Calculated properties

LDA run on Ti₄Co₇Ge₆ [Im-3m], under an applied pressure of 8 GPa (remark: doubtful) finished: density of states within about 0.4 eV of the Fermi level = 0.551 states/eV per atom
PBEsol run on HfVTiN₃ [P-3m1], ordered, space group P-3m1, 33% unlike pairs finished: density of states within about 0.4 eV of the Fermi level = 0.517 states/eV per atom, energy relative to the P3m1 order = 1.093 meV/atom
r2SCAN run on Au₅Hg [P3m1] finished: density of states within about 0.4 eV of the Fermi level = 0.285 states/eV per atom
LDA run on Al₆Te₇ [P2₁/m] finished: density of states within about 0.4 eV of the Fermi level = 0.182 states/eV per atom
PBE+D3(BJ) run on AgSe [C2/c] finished: density of states within about 0.4 eV of the Fermi level = 0.374 states/eV per atom
PBE run on ZrVTa2Ti2C6 [P3m1], -2% biaxial strain in the (0001) plane finished: density of states within about 0.4 eV of the Fermi level = 0.304 states/eV per atom
LDA run on Ta₅Nb₅Si₆ [I-4], under biaxial strain of +2.4% in the (001) plane finished: density of states within about 0.4 eV of the Fermi level = 0.427 states/eV per atom
vdW-DF-cx run on Bi2S [P-3m1] finished: density of states within about 0.4 eV of the Fermi level = 0.398 states/eV per atom